{"compound": "Dy4CrGa12", "space_group": "#229", "method": "DFT (r2SCAN)", "mean atoms-in-molecules (AIM) charge on Dy [e]": 1.44, "mean atoms-in-molecules (AIM) charge on Cr [e]": 0.46, "mean atoms-in-molecules (AIM) charge on Ga [e]": -0.52}
{"compound": "Sc3Ni2PdSn3", "space_group": "#189", "method": "DFT (r2SCAN)", "λ at the reflectance dip [nm]": 570, "dip reflectivity R_dip [%]": 51}
{"compound": "C4H12N12Na2O6", "space_group": "#12", "method": "r²SCAN+rVV10", "theoretical E_g [eV]": 2.06}
{"compound": "KBaUS4", "space_group": "#107", "method": "r²SCAN+rVV10", "ΔE_hull [meV/atom]": 38, "cohesive energy E_c [eV/atom]": 4.93, "D_calc [g/cm^3]": 4.29, "E_form (SOC) [eV/atom]": -1.876}
{"compound": "Fr3NaMn2Cl8", "space_group": "#164", "method": "hybrid DFT (HSE06)", "theoretical smallest valence-to-conduction band separation at the same k-point [eV]": 5.29, "theoretical E_g (with SOC) [eV]": 5.26}
{"compound": "BaLaAuTeSe2", "space_group": "#63", "method": "r²SCAN+rVV10 shifted to the HSE06 gap", "index of refraction for a-polarized light (589 nm)": 3.15, "b-axis refractive index at 589 nm": 3.00, "real part of the refractive index for E ∥ c at 589 nm": 3.07}
{"compound": "Zr5AuZn4", "space_group": "#123", "method": "DFT (r2SCAN)", "second-order elastic constant C11 [GPa]": 148, "second-order elastic constant C12 [GPa]": 98.9, "second-order elastic constant C13 [GPa]": 108, "second-order elastic constant C33 [GPa]": 148, "second-order elastic constant C44 [GPa]": 67.7, "second-order elastic constant C66 [GPa]": 62.1}
{"compound": "GaPO4", "space_group": "#82", "method": "DFT (r2SCAN)", "linear pressure coefficient of E_g [meV/GPa]": 34.0, "theoretical hydrostatic deformation potential of the gap (dE_g/dlnV) [eV]": -0.85, "theoretical volume deformation potential of the minimum direct band gap [eV]": -2.76, "bulk modulus [GPa]": 24.9}
{"compound": "CuInNpSe3", "space_group": "#63", "method": "r²SCAN+rVV10", "energy separation to the next valence band of the same spin [eV]": 0.31}
{"compound": "CdGaSbS", "space_group": "R3m", "method": "r²SCAN+rVV10", "ΔE_hull [meV/atom]": 14, "cohesive energy E_c [eV/atom]": 3.04, "D_calc [g/cm^3]": 5.21, "E_form (SOC) [eV/atom]": -0.481}
{"compound": "hocartite (Ag2FeSnS4)", "method": "DFT (r2SCAN)", "m_n* parallel to the (001) plane [m0]": 0.95, "m_e* along c [m0]": 1.3}
{"compound": "Mg4GaSn4", "space_group": "#139", "method": "DFT (r2SCAN)", "4s orbital population per Ga atom (occupied states)": 1.5, "barycentre of the filled part of the Ga 4s band referenced to the Fermi energy [eV]": -5.88, "4p orbital population per Ga atom (occupied states)": 2.6, "barycentre of the filled part of the Ga 4p band referenced to the Fermi energy [eV]": -3.47, "5s orbital population per Sn atom (occupied states)": 1.7, "barycentre of the filled part of the Sn 5s band referenced to the Fermi energy [eV]": -6.93}
{"compound": "Li2Ba3PaO6", "space_group": "#164", "method": "DFT (r2SCAN)", "average volume per atom [A^3/atom]": 18.9}
{"compound": "Sr2Ag5Zn2", "space_group": "P4/mmm", "method": "DFT (r2SCAN)", "formation enthalpy [eV/atom]": -0.14}
{"compound": "B2 HoCd", "method": "DFT (r2SCAN)", "reflectivity at 450 nm [%]": 48, "reflectivity at 550 nm [%]": 48, "reflectivity at 633 nm [%]": 51, "reflectivity at 650 nm [%]": 51}
{"compound": "Hf8In", "space_group": "#139", "method": "DFT (r2SCAN)", "average QTAIM atomic volume of Hf [Å3]": 21.4, "average QTAIM atomic volume of In [Å3]": 27.8}
{"compound": "RbReO3S", "space_group": "#14", "method": "r²SCAN+SOC", "E_g (r2SCAN+SOC) [eV]": 3.08}
{"compound": "Ba4CaU3O12", "space_group": "#12", "method": "r²SCAN+U", "ΔE_hull [meV/atom]": 0.0, "D_calc [g/cm^3]": 7.35}
{"compound": "PbIn4S7", "space_group": "#31", "method": "r²SCAN+rVV10", "nearest-neighbour In–S distance [Å]": 2.40, "nearest-neighbour Pb–S distance [Å]": 2.77}
{"compound": "NpTiCl6", "space_group": "#12", "method": "r²SCAN+U+rVV10", "effective mass of holes in the [10−1] direction [m0]": 1.7, "effective mass of holes in the [101] direction [m0]": 18, "b-axis hole mass m_h,b [m0]": 31}
{"compound": "CrMnPt14", "space_group": "#123", "method": "DFT (r2SCAN)", "average volume per atom [A^3/atom]": 15.1}
{"compound": "La2YSb3", "space_group": "#164", "method": "r²SCAN+rVV10", "absorption cross section per particle volume (C_abs/V) for a small sphere immersed in water, 400 to 700 nm [μm²/μm³]": 12, "absorption cross section per particle volume (C_abs/V) for a small sphere immersed in water, 700 to 1350 nm [μm²/μm³]": 4.8}
{"compound": "Ti2Ta2C3", "space_group": "#12", "method": "DFT (r2SCAN)", "mean imaginary part of the interband dielectric function from 800 to 2500 nm": 37}
{"compound": "Ca2BiCrO6", "space_group": "Cmc21", "method": "r²SCAN+U", "electron DOS mass m_de [m0]": 6.4, "electron effective density of states (Nc) at room temperature [per cm³]": 4.1e+20, "energy distance to the next-lowest conduction band with the same spin orientation [eV]": 0.00, "spin splitting between the conduction band edges [eV]": 0.90, "m_h* [m0]": 12, "hole DOS effective mass [m0]": 6.2}
{"compound": "Na6InF12", "space_group": "R-3", "method": "DFT (r2SCAN)", "m_n* parallel to the (001) plane [m0]": 4.0, "m_e* along c [m0]": 3.3}
{"compound": "WMoNi6", "space_group": "#25", "method": "DFT (r2SCAN)", "mean atoms-in-molecules (AIM) charge on W [e]": 0.84, "mean atoms-in-molecules (AIM) charge on Mo [e]": 0.80, "mean atoms-in-molecules (AIM) charge on Ni [e]": -0.27}
{"compound": "KTi2Br6", "space_group": "C2/m", "method": "r²SCAN+U+rVV10", "b-axis hole mass m_h,b [m0]": 2.0, "hole eff. mass (a direction) [m0]": 4.6}
{"compound": "SrAuSi3", "space_group": "#107", "expt.": "Debye temperature = 410 K (BaNiSn3 type, polycrystal, calorimetric, specific heat)", "method": "DFT (r2SCAN)", "remark": "metallic, and in good metals electrons carry most of the heat", "electron thermal conductivity k_e at room temperature (WF law) [W/(m·K)]": 32, "ratio of bulk modulus to shear modulus": 1.93, "longitudinal wave velocity [km s⁻¹]": 4.90, "speed of sound (transverse waves) [km s⁻¹]": 2.71, "Debye sound velocity v_D [km s⁻¹]": 3.02, "Debye temperature θ_D [K]": 335, "minimum phonon thermal conductivity [W/(m·K)]": 0.80}
{"compound": "K2Na3OsO6", "space_group": "C2/m", "method": "hybrid DFT (HSE06)", "theoretical smallest valence-to-conduction band separation at the same k-point [eV]": 1.51}
{"compound": "Ag5Pb2O6", "space_group": "#162", "method": "DFT (r2SCAN)", "bulk modulus K [GPa]": 107}
{"compound": "CaIr2Sb2", "space_group": "#129", "method": "DFT (r2SCAN)", "absorption cross section per particle volume (C_abs/V) for a small sphere immersed in water, 400 to 700 nm [μm²/μm³]": 23, "absorption cross section per particle volume (C_abs/V) for a small sphere immersed in water, 700 to 1350 nm [μm²/μm³]": 6.4}
{"compound": "NaBa3PaO6", "space_group": "#167", "method": "DFT (r2SCAN)", "2p orbital population per O atom (occupied states)": 5.1, "mean energy of the filled oxygen 2p states measured from the valence band edge [eV]": -1.29}